crystal  symmetry  case  theory  remark  result
Si-N bond breaking by H2O, with assistance from H$_3$PO$_4$, in the water-solvated Si(NH$_2$)$_3$-NHSi(CH$_3$)$_3$ cluster model of SiCN  -  3 extra explicit H2O, [etchant] = 1 M, associative pathway  ωB97M-V/SMD//B3LYP-D4  this method missed its lab check  third-intermediate (adduct) electronic energy relative to the reactants at infinite separation -149.5 kJ/mol; electronic energy of the fourth transition state relative to the separated reactants (Si-O forms) -115.7 kJ/mol; E$_{rel}$ of intermediate 4 (adduct, electronic energy, zero at isolated reactants) -146.1 kJ/mol; electronic energy of adduct intermediate I5 measured from the separated-reactant limit -168.5 kJ/mol; electronic energy of the sixth transition state relative to the separated reactants (H transfer) -153.5 kJ/mol; electronic energy of the sixth intermediate relative to the separated reactants (adduct) -196.6 kJ/mol
amorphous oxide with a metal composition of In:Ga:Zn = 4:2:3  -  O atom (bonded to 1 In, 1 Ga and 1 Zn; 3.31 Å from the defect) at an O vacancy holding one H (charge +1; as H on metal; the missing O was bonded to 2 In and 1 Ga; nearest metals Ga at 1.7 Å, In at 2.2 Å, In at 2.3 Å, Zn at 2.7 Å and Zn at 3.5 Å)  r²SCAN  such values missed their lab check; a learned potential made the glass  electric quadrupole coupling constant C_Q of the O-17 nucleus 6.22 MHz; EFG asymmetry parameter η 0.19
the gas-phase ligand exchange NbBr5 + Al(CH3)3 → Nb(CH3)Br4 + Al(CH3)2Br  -  -  PW6B95-D3(BJ)//ωB97X-D3(BJ)  not checked against measurements  molar reaction enthalpy Δ$_r$H at T = 298 K -43.5 kJ/mol
amorphous Si3N4 with 4.3 NH2 and 4.3 NH per nm²  -  reaction N-H* + HfCl4 → N-HfCl3* + HCl at a full inhibitor layer of hexafluoroacetylacetone (enol) (bound by Hhfac + NH2* → C5HO2F6* + NH3; 1.7 per nm²), less one molecule per cell,, 1.16 nm² cell, gas at 10 Pa  transition-state theory on r2SCAN+rVV10  not checked against measurements; an unconfirmed saddle; its edge-sharing tetrahedra may be unusually reactive; one patch of a glass that a learned potential made; the slab has a lower form; with estimated vibrations  Arrhenius activation energy E$_a$ with the adsorbed state as initial state, T = 250 °C 1.37 eV; log10 of the pre-exponential factor for the reaction from the adsorbed state in s⁻¹ at 250 °C 13.1; decadic logarithm of the rate coefficient in s⁻¹ for reaction out of the adsorbed state at 250 °C -0.1; log10 of the reactive sticking coefficient at 250 °C -0.5
product complex of the gas-phase silylation Pt(CH3)3Cp + SiH4 → Pt(SiH3)(CH3)3 + CpH  -  singlet spin state  ωB97X-D3(BJ)  -  platinum–carbon distance for the bond that the reaction cleaves 2.31 Å; MBO of the Pt–C bond that breaks in the reaction 0.77; hydrogen–silicon distance for the bond that the reaction cleaves 4.48 Å; MBO of the H–Si bond that breaks in the reaction 0.00; Pt–Si separation for the bond created by the reaction 2.31 Å; Pt-Si Mayer bond order (bond formed by the reaction) 0.80
amorphous oxide with a metal composition of In:Ga:Zn = 2:2:1  -  O atom (bonded to 2 In and 2 Ga; to 1 In and 2 Ga without the defect; 3.30 Å from the defect) at interstitial H (charge -1; as H on metal; nearest metals In at 1.7 Å, Ga at 2.5 Å, Ga at 2.6 Å, Ga at 3.3 Å and Ga at 3.3 Å)  r²SCAN  such values missed their lab check; a learned potential made the glass; the structure isn't a minimum in HSE06; usually not the lowest form at this charge  electric quadrupole coupling constant C_Q of the O-17 nucleus -2.77 MHz; EFG asymmetry parameter η 0.29
CaGa4  I4/mmm  r2SCAN structure  LAK + Boltzmann transport with a constant mean free path  the same calculation in r2SCAN missed its lab check; so anisotropic that a polycrystal's value can lie far from the mean  ordinary Hall coefficient for B ∥ a and ω$_{cτ}$ ≪ 1 at 295 K (R$_H$ < 0 for electrons) 4.48 ×10⁻¹⁰ m³/C; R$_H$ (ordinary, B → 0, B ∥ c, T = 295 K, negative if electron-like) 6.52 ×10⁻¹⁰ m³/C; direction-averaged ordinary low-field Hall coefficient R$_H$ at 295 K (negative for electrons) 5.16 ×10⁻¹⁰ m³/C
CH$_2$C(O)CHC(CH)O/Rh(211)  -  -  rev-vdW-DF2  -  q$_{Bader}$(ads) -0.89 e; work function change upon adsorption at one adsorbate per 1.07 nm² -0.09 eV; maximum harmonic vibrational wavenumber of the adsorbate 3103 cm⁻¹
underdense amorphous InGaZnO$_4$ of density 4.75 g/cm³  -  O atom (of a hydroxyl; neighbours Ga at 1.87 Å (which has 4 O), In at 2.19 Å (6 O), In at 2.60 Å (5 O); H at 0.993 Å; 0.99 Å from the defect) at interstitial H (charge +1; as a hydroxyl; nearest metals Ga at 2.3 Å, Ga at 2.6 Å, In at 2.7 Å, Ga at 2.9 Å and Ga at 3.1 Å)  LAK ΔSCF on r2SCAN geometries  a learned potential made the glass; includes a lasting rearrangement of the glass; without the cell's charged background, about 0.2 eV higher per unit of positive charge  O 1s core-level binding energy shift relative to the O average in the defect-free film 1.87 eV
baddeleyite-type hafnium oxide  -  Mo$_\text{i}$ center, charge +2, spin 1, about Ci symmetry, nucleus: O with 4 Hf at 2.16 to 2.30 Å, 3.12 Å from the atom with the most spin, mean of 2 alike  HSE  the ground state is unsure  spin-up minus spin-down p occupation in the atom's PAW sphere 0.012 electrons
hydrolytic cleavage of the silicon–oxygen bond of the SiO$_2$ model compound SiF$_3$-OSiF$_3$ by H2O in an aqueous medium  -  pure water, 3 explicit water molecules added, via the associative pathway  ωB97M-V/C-PCM//B3LYP-D4  this method missed its lab check  Gibbs free energy barrier at 25 °C (largest rise from the reactants or any preceding minimum, including off-path minima) 33.4 kJ/mol; log10 of the Eyring rate constant per bond (s⁻¹) in pure water at 25 °C 6.9
gas-phase dissociative ionization e⁻ + AlH2(NHMe) → AlH(NHMe) + H⁺ + 2 e⁻  -  -  CCSD(T)//ωB97X-D3(BJ)  not checked against measurements  thermodynamic threshold energy at 0 K 17.25 eV
Li2AuGa  F-43m  r2SCAN structure  r2SCAN + Boltzmann transport with a constant mean free path  not checked against measurements  orbital contribution to the transverse MR ratio (3-axis avg., B·λ = 100 T·nm) 0.37 %; orbital contribution to the transverse MR ratio (3-axis avg., B·λ = 1000 T·nm) 15 %; orbital Δρ/ρ (B ∥ I, three-axis average, Bℓ = 100 T nm) 0.30 %; orbital Δρ/ρ (B ∥ I, three-axis average, Bℓ = 1000 T nm) 9.1 %
the gas-phase dissociative electron attachment e⁻ + MoOCl3 → MoOCl2⁻ + Cl  -  -  PBE0-D3(BJ)//ωB97X-D3(BJ)  not checked against measurements  thermodynamic threshold energy at 0 K 1.37 eV
a-SiO$_2$ slab with 4.1 surface OH per nm²  -  reaction O-H* + SiH2(NEt2)2 → O-SiH(NEt2)2* + H2 (SiH2(NEt2)2 = bis(diethylamino)silane), 1.45 nm² slab cell, gas phase at 10 Pa  transition-state theory on rev-vdW-DF2//r2SCAN+rVV10  this method missed its lab check on sticking probabilities; one patch of a glass that a learned potential made; the adsorbed and transition states count from slightly different forms of the surface; the slab has a lower form; with estimated vibrations  log₁₀ of the net reaction rate per surface site (s⁻¹) at 150 °C, side reactions ignored -7.8; log₁₀ of the net reaction rate per surface site (s⁻¹) at 250 °C, side reactions ignored -7.1; log₁₀ of the net reaction rate per surface site (s⁻¹) at 350 °C, side reactions ignored -6.6; log₁₀ of the net reaction rate per surface site (s⁻¹) at 450 °C, side reactions ignored -6.3
hydroxylated bixbyite In2O3(111), with 3.4 bridging OH per nm²  -  O atom (in ClMoO2; bonded to Mo, and to In of the surface; one of 2 alike) of the adsorbed product of the step O-H* + MoO2Cl2 → O-MoO2Cl* + HCl, coverage 0.56 per nm²  r2SCAN ΔSCF on r2SCAN+rVV10 geometries  its lab check passed, but had no case like this; the product may have lower forms; less sure, as electrons probably drifted into a level that the hole pulls down  oxygen 1s ionisation energy referred to the adsorbate-free surface's vacuum level after calibration against a single measured line 535.89 eV; O 1s CLS relative to the substrate component 2.02 eV; final-state contribution to the O 1s core-level shift relative to the substrate peak 0.17 eV